Calculated properties

monoclinic InPt4Hf in P21/m, Co substituting for Pt (next to 3 Hf, 1 In and 8 Pt), substitution level 1/16
functional: r2SCAN
energy of substitution: 1.04 eV

monoclinic Mg2Ge2PAs3 in C2, Si substituting for Ge, substitution level 1/8
functional: r2SCAN
energy of substitution: -0.31 eV

trigonal GaCuLa in P31m, Pt substituting for Cu (next to 3 Ga and 6 La), substitution level 1/18
functional: HSE06
energy of substitution: -2.28 eV

monoclinic Cu2K3RbAs2 in Pm, Ag substituting for Cu, substitution level 1/8
functional: HSE06
remark: doubtful: it includes the strain energy of another functional's geometry
energy of substitution: -0.03 eV

trigonal silicon carbide in P3m1, Cl substituting for C (site 2 of 5), substitution level 1/20
functional: PBEsol
remark: doubtful: the cell, or its vacuum, may be too small for this result
energy of substitution: 3.89 eV

cubic triniobium tin, Cr substituting for Nb, substitution level 1/24
functional: r2SCAN
remark: doubtful: it includes the strain energy of another functional's geometry
energy of substitution: 0.73 eV

Mg3Au2Ag2 in C2/m, Zn substituting for Mg (next to 2 Ag, 6 Au and 6 Mg), 1 in 12
functional: HSE06
energy of substitution: 0.55 eV

Zr2B in R-3m, S substituting for B, 1 in 8
functional: AM05
remark: doubtful: it includes the strain energy of another functional's geometry
energy of substitution: 2.02 eV

triclinic Zr3Hf2Se10 in P-1, As substituting for Se (site 3 of 5), substitution level 1/20
functional: rVV10
energy of substitution: 1.84 eV

tetragonal Mo3B2 in P4/mbm, Sc substituting for Mo (6-fold site), substitution level 1/18
functional: r2SCAN
energy of substitution: -0.72 eV

triclinic V2SrP4O14 in P-1, Sb substituting for P (site 1 of 2), substitution level 1/8
functional: r2SCAN
remark: doubtful: it includes the strain energy of another functional's geometry
energy of substitution: 5.14 eV

monoclinic KNN in Pm, Li substituting for K, substitution level 1/4
functional: HSE06
remark: doubtful: it includes the strain energy of another functional's geometry
energy of substitution: 0.00 eV